Simulation summary

When tetragonal Ag₄Ti [I4/m] is calculated with r2SCAN + spin-orbit coupling, the orbital moments (spins along c, Ti) is -0.001 μB and the orbital moments (spins along a, Ti) is 0.009 μB. We ran r2SCAN with HSE06 band edges on Fe on Y's site in YAG (Y3Al5O12) [Ia-3d] and found that its emission width at 300 K (hole capture at charge -1) is 0.63 eV. We ran HSE06 + spin-orbit coupling on negative charge carriers (e⁻) in monoclinic BiSbTe₃ [P2/m] and found that its highest power factor over relaxation time (600 K) is 11 ×10¹⁰ W/(m K² s) and its highest power factor over relaxation time (900 K) is 26 ×10¹⁰ W/(m K² s). We ran r2SCAN + spin-orbit coupling on negative charge carriers (e⁻) in hexagonal AgLa₃S₇Si [P6₃] and found that its Seebeck coefficient at 300 K (doping 1e+21 per cm³) is -17 μV/K. We ran r2SCAN + spin-orbit coupling on ZrFeSn [P-62m] and found that its magnetic anisotropy constant is 0.053 MJ/m³ and its magnetic anisotropy energy is 0.018 meV per magnetic atom. When Al at the Zn position in double perovskite strontium zinc tungstate [P2₁/c] (Δμ at the growth limit of lowest defect ΔHf) is calculated with r2SCAN with HSE06 band edges (remark: further charges may be stable; The perfect crystal gains by a distortion that a defect or a carrier set off in another calculation, so it is probably unstable at 0 K, and these numbers are for the undistorted form), the formation energy with Fermi level at valence band top (charge 0) is 0.63 eV. We ran r2SCAN + spin-orbit coupling on hexagonal Al₃La₃MnSi₂ [P6̄2m] and found that its magnetic anisotropy constant is -0.052 MJ/m³ and its magnetic anisotropy energy is -0.065 meV per magnetic atom. We ran r2SCAN+rVV10 on monoclinic cesium tetrabromomercurate(II) [P2₁/c] and found that its field gradient Vzz (Hg) is -6.82 ×10²¹ V/m², its field gradient's asymmetry (Hg) is 0.29, its quadrupole coupling size (Hg) is 63.8 MHz and its highest NQR line (Hg) is 32.4 MHz. We ran r2SCAN + spin-orbit coupling on rhombohedral CrIr₃Y₂ [R3̄m] and found that its magnetic anisotropy constant is 2.23 MJ/m³ and its magnetic anisotropy energy is 1.5 meV per magnetic atom. When the 197Au Mössbauer spectrum of orthorhombic AuClTe₂ [Cmcm] is calculated with r2SCAN+rVV10, the quadrupole splitting (Au) is 2.26 mm/s, the field gradient Vzz (Au) is 20.8 ×10²¹ V/m² and the field gradient's asymmetry (Au) is 0.38. When the 197Au Mössbauer spectrum of tetragonal AuHfMoTi [P4mm] is calculated with DFT (r2SCAN), the quadrupole splitting (Au) is -2.67 mm/s, the field gradient Vzz (Au) is -25.2 ×10²¹ V/m² and the field gradient's asymmetry (Au) is 0.00. We ran DFT (r2SCAN) on NiCu3 [Cmmm] and found that its mean field temperature is 145 K and its Curie Weiss temperature is 144 K. We ran DFT (r2SCAN) on LaC2IO6 [C2/c] (at 300 K) and found that its median speed (heat carriers along the worst direction) is 1.9 km/s and its median lifetime (heat carriers along the worst direction) is 6.2 ps. We ran DFT (r2SCAN) on orthorhombic CrIrNi₂ [Pmm2] and found that its field gradient Vzz (Ir) is 8.77 ×10²¹ V/m² and its field gradient's asymmetry (Ir) is 0.89. When tetragonal IrNb₂Ti₂ [I4/mmm] is calculated with DFT (r2SCAN), the field gradient Vzz (Ir) is -24.4 ×10²¹ V/m². We ran r2SCAN + spin-orbit coupling on SrFeZnGa2 [P4/mmm] and found that its orbital moments (spins along c, Fe) is 0.037 μB and its orbital moments (spins along a, Fe) is 0.038 μB. We ran HSE06 + spin-orbit coupling on tetragonal AuBaFTe [P4/nmm] and found that its undoped conductivity over relaxation time (a, 600 K) is 2e-05 ×10¹⁸ per Ω m s and its undoped conductivity over relaxation time (c, 600 K) is 1.5e-06 ×10¹⁸ per Ω m s. When rhombohedral silicon hexaboride [R3̄m] is calculated with DFT (r2SCAN), the Curie temperature is 30 K, the mean field temperature is 180 K, the Curie Weiss temperature is 180 K and the magnon bandwidth is 375 meV. We ran r2SCAN with HSE06 band edges on Al at the Hf position in tetragonal ordered BaHf₀.₅Ti₀.₅O₃ [P4mm] (Δμ at the growth limit of lowest defect ΔHf) and found that its formation energy with Fermi level in mid gap is 0.46 eV. When Sc6Mn2Zn [Immm] is calculated with r2SCAN + spin-orbit coupling, the magnetic anisotropy constant is 0.056 MJ/m³, the magnetic anisotropy energy is 0.033 meV per magnetic atom, the magnetic anisotropy field is 0.54 T, the magnetic hardness parameter is 1.03 and the bound on the energy product is 13 kJ/m³. When monoclinic Fe₂Ni₃Pd₄ [C2/m] is calculated with r2SCAN + spin-orbit coupling, the orbital moments (spins along [0.71 0 1], Fe) is 0.059 μB and the orbital moments (spins along [1 0 −4], Fe) is 0.058 μB. When S at the F position in podlesnoite (BaC₂Ca₂F₂O₆) (Δμ at the growth limit of lowest defect ΔHf) is calculated with r2SCAN with HSE06 band edges, the formation energy with Fermi level in mid gap is 2.14 eV. When monoclinic iron(III) titanate [C2/c] is calculated with DFT (r2SCAN), the Neel temperature is 505 K, the mean field temperature is 781 K, the Curie Weiss temperature is -760 K, the magnon bandwidth is 89 meV, the fastest magnon speed is 28 km/s and the slowest magnon speed is 19 km/s. When cubic B₃Ca₄LiN₆ [Im3̄m] (temperature: 300 K) is calculated with DFT (r2SCAN), the tunnelling percent of conductivity is 9. We ran DFT (r2SCAN) on tetragonal AuGa₃Pd₄Sr₂ [P4̄m2] and found that its field gradient Vzz (Au) is 6.17 ×10²¹ V/m² and its field gradient's asymmetry (Au) is 0.00. When triclinic I₆Mg₂Sc [P1̄] is calculated with r2SCAN+rVV10, the net moment is 0.11 μB/atom. When a Hf self-interstitial in orthorhombic perovskite strontium hafnium oxide [Pnma] is calculated with r2SCAN with HSE06 band edges, the transition level above valence band (+4/+2) is 4.31 eV, the transition level below conduction band (+4/+2) is 1.54 eV, the transition level above valence band (+2/0) is 4.88 eV, the transition level below conduction band (+2/0) is 0.98 eV, the transition level above valence band (0/-1) is 5.43 eV and the transition level below conduction band (0/-1) is 0.42 eV. We ran r2SCAN+rVV10 on the 197Au Mössbauer spectrum of SrAu2Te2 [I41/amd] and found that its quadrupole splitting (Au) is -4.43 mm/s, its field gradient Vzz (Au) is -41.5 ×10²¹ V/m² and its field gradient's asymmetry (Au) is 0.19. We ran DFT (r2SCAN) on monoclinic IrK₃LiO₄ [C2/c] and found that its quadrupole coupling size (Ir) is 1036 MHz and its highest NQR line (Ir) is 519 MHz. We ran HSE06 + spin-orbit coupling on Ga2AlTe3 [C2/m] and found that its undoped Seebeck coefficient (900 K) is -135 μV/K. When orthorhombic Pt₂Sc₃Zn₉ [Immm] is calculated with DFT (r2SCAN), the field gradient Vzz (Pt) is -16.2 ×10²¹ V/m² and the field gradient's asymmetry (Pt) is 0.83. When negative charge carriers (e⁻) in tetragonal zinc germanium diarsenide [P4̄m2] is calculated with HSE06 + spin-orbit coupling, the Seebeck coefficient at 600 K (doping 1e+18 per cm³) is -111 μV/K, the Seebeck coefficient at 600 K (doping 1e+19 per cm³) is -174 μV/K and the Seebeck coefficient at 600 K (doping 1e+20 per cm³) is -80 μV/K.